## HfMoS4 (hafnium molybdenum sulfide) in P-6m2, no. 187, (0001) in-plane biaxial strain of -0.5%
vdW-DF-C09 results
remark: doubtful
density of states within about 0.2 eV of the Fermi level: 0.135 states/eV per atom